At the rev-vdW-DF2//r2SCAN+rVV10 level, the etch step (*O)3Si(OH) + HF(g) + HF(g) → (*O)3SiF + HF(g) + H2O(g) (HF replacing OH, with a second HF as the proton's relay) on amorphous SiO2 surface with 4.1 OH nm⁻² (at a site where one Si atom starts bonded to O at 1.60, O at 1.63, O at 1.64, O at 1.64 Å, 1.45 nm² cell) (remark: not checked against measurements; one patch of a glass that a learned potential made; one site of one small amorphous model; the surface is metastable, as it has a lower form) shows a total adsorption energy of both molecules before reaction, negative if bound of -1.20 eV, a ΔE_rxn (separated reactants → separated products) of -0.24 eV, a ΔE_rxn (separated reactants → adsorbed products, before desorption) of -1.55 eV and an E_des of both gaseous products of 1.31 eV.